{"formula": "Ga5Al3Te3Se5", "sg": "P3m1", "case": "P substituting for Se (site 5 of 5), 1 in 15", "xc": "r2SCAN+D3(BJ)", "substitution energy [eV]": 1.5}
{"formula": "Si2GeSn", "sg": "No. 25", "case": "Bi-for-Sn substitution (Bi(Sn)) (next to 2 Ge and 2 Sn), 1 in 8", "xc": "DFT (LDA)", "remark": "doubtful: it includes the strain energy of another functional's geometry", "substitution energy [eV]": 0.8}
{"formula": "Co7Ge3Si", "sg": "No. 156", "case": "Cu-for-Co substitution (Cu(Co)) (next to 6 Co, 2 Ge and 3 Si), 1 in 21", "xc": "DFT (r2SCAN)", "remark": "doubtful: the cells may differ in a second way, such as a distortion that only some of them made, so their differences needn't come from the stated change", "substitution energy [eV]": 0.2}
{"formula": "Sc5Si3", "sg": "P63/mcm", "case": "Bi substituting for Sc (15-fold site), 1 in 20", "xc": "hybrid DFT (HSE06)", "substitution energy [eV]": 2.2}
{"formula": "SrO2", "sg": "No. 63", "case": "Y-for-Sr substitution (Y(Sr)), 1 in 12", "xc": "DFT-PBEsol", "substitution energy [eV]": -1.6}
{"formula": "ScInMnSe3", "sg": "No. 63", "case": "Tl-for-In substitution (Tl(In)), 1 in 6", "xc": "DFT-PBEsol", "remark": "not the ground state", "substitution energy [eV]": -0.2}
{"formula": "FeMnAl2", "sg": "No. 123", "case": "Pt-for-Fe substitution (Pt(Fe)), 1 in 8", "xc": "SevenNet-l3i5 (machine-learned potential)", "substitution energy [eV]": -0.9}
{"formula": "Ba4LaRu3O12", "sg": "R-3m", "case": "Fe substituting for Ru (site 1 of 2), 1 in 6", "xc": "r2SCAN+rVV10", "remark": "not the ground state; doubtful: it includes the strain energy of another functional's geometry", "substitution energy [eV]": -1.0}
{"formula": "Zr3GeN2", "sg": "P63/mmc", "case": "Nb substituting for Zr (3-fold site), 1 in 18", "xc": "hybrid DFT (HSE06)", "remark": "doubtful: it includes the strain energy of another functional's geometry", "substitution energy [eV]": 1.0}
{"formula": "MgCd5Te6", "sg": "No. 115", "case": "Cl-for-Te substitution (Cl(Te)) (site 1 of 3), 1 in 12", "xc": "optPBE-vdW", "remark": "doubtful: it includes the strain energy of another functional's geometry", "substitution energy [eV]": 0.1}
{"formula": "Sr2HfTiO6", "sg": "No. 12", "case": "In-for-Ti substitution (In(Ti)), 1 in 4", "xc": "DFT (r2SCAN)", "substitution energy [eV]": 7.5}
{"formula": "CrIr2Rh", "sg": "No. 40", "case": "Pd-for-Rh substitution (Pd(Rh)), 1 in 8", "xc": "TM", "remark": "doubtful: it includes the strain energy of another functional's geometry", "substitution energy [eV]": 0.6}
{"formula": "wurtzite-derived MgGeN2", "case": "Bi-for-Ge substitution (Bi(Ge)), 1 in 8", "xc": "DFT (r2SCAN)", "substitution energy [eV]": 4.3}
{"formula": "AgAsS", "sg": "No. 62", "case": "Se-for-As substitution (Se(As)), 1 in 8", "xc": "r2SCAN+SOC", "remark": "doubtful: it includes the strain energy of another functional's geometry", "substitution energy [eV]": 0.8}
{"formula": "RhBiS2", "sg": "R-3m", "case": "O substituting for S, 1 in 14", "xc": "DFT-PBEsol", "substitution energy [eV]": -0.2}
{"formula": "Ga2AlAsSb2", "sg": "No. 6", "case": "In-for-Ga substitution (In(Ga)) (site 1 of 4), 1 in 8", "xc": "hybrid DFT (HSE06)", "substitution energy [eV]": 0.4}
{"formula": "A15 Nb3Ge", "case": "Sn-for-Nb substitution (Sn(Nb)), 1 in 24", "xc": "SCAN+rVV10", "remark": "doubtful: it includes the strain energy of another functional's geometry", "substitution energy [eV]": 0.3}
{"formula": "SrLaCu2As2", "sg": "No. 164", "case": "Ta-for-Sr substitution (Ta(Sr)), 1 in 4", "xc": "DFT-PBEsol", "substitution energy [eV]": 4.3}
{"formula": "TaRuCu2", "sg": "No. 139", "case": "Mo-for-Ru substitution (Mo(Ru)), 1 in 9", "xc": "DFT (r2SCAN)", "substitution energy [eV]": 1.3}
{"formula": "L12 TiIr3", "case": "Pt-for-Ti substitution (Pt(Ti)), 1 in 8", "xc": "TM", "substitution energy [eV]": 3.5}
{"formula": "ThRhSb", "sg": "No. 216", "case": "P-for-Sb substitution (P(Sb)), 1 in 8", "xc": "DFT (r2SCAN)", "substitution energy [eV]": 0.4}
{"formula": "MgBi2O6", "sg": "P42/mnm", "case": "N substituting for O (site 1 of 2), 1 in 24", "xc": "r2SCAN+D3(BJ)-ATM", "substitution energy [eV]": 4.3}
{"formula": "Nb3Ir", "sg": "No. 223", "case": "Re-for-Nb substitution (Re(Nb)), 1 in 24", "xc": "MACE-MPA-0 (machine-learned potential)", "substitution energy [eV]": 0.5}
{"formula": "Ga7P5Sb2", "sg": "No. 8", "case": "Sn-for-Ga substitution (Sn(Ga)) (site 3 of 7), 1 in 21", "xc": "DFT-PBEsol", "substitution energy [eV]": 1.2}
{"formula": "Ba3Au4", "sg": "No. 148", "case": "Cu-for-Au substitution (Cu(Au)) (site 1 of 3), 1 in 16", "xc": "r2SCAN+SOC", "remark": "doubtful: it includes the strain energy of another functional's geometry", "substitution energy [eV]": 1.4}
{"formula": "YRuP", "sg": "P-62m", "case": "Ni substituting for Ru, 1 in 9", "xc": "DFT-PBEsol", "substitution energy [eV]": 0.3}
{"formula": "GeS2", "sg": "P42/nmc", "case": "Sn substituting for Ge, 1 in 8", "xc": "r2SCAN+D3(BJ)", "substitution energy [eV]": 0.0}
{"formula": "CrAl3", "sg": "I4/mmm", "case": "Sb substituting for Cr, 1 in 8", "xc": "DFT-PBEsol", "substitution energy [eV]": 2.8}
{"formula": "AgAl3As2Te2", "sg": "P-4m2", "case": "Cd substituting for Ag, 1 in 4", "xc": "DFT-PBEsol", "substitution energy [eV]": 0.5}
{"formula": "antiperovskite Rb3AuO", "sg": "No. 221", "case": "Se-for-O substitution (Se(O)), 1 in 7", "xc": "optB88-vdW", "remark": "doubtful: it includes the strain energy of another functional's geometry", "substitution energy [eV]": 1.1}
{"formula": "HfZr2Se3Te3", "sg": "P3m1", "case": "Bi substituting for Te (site 3 of 3), 1 in 12", "xc": "HSE06+D3(BJ)", "substitution energy [eV]": 1.7}
{"formula": "InGaSe3", "sg": "No. 11", "case": "Cd-for-In substitution (Cd(In)), 1 in 8", "xc": "PBEsol+D3(BJ)", "remark": "doubtful: it includes the strain energy of another functional's geometry", "substitution energy [eV]": 0.8}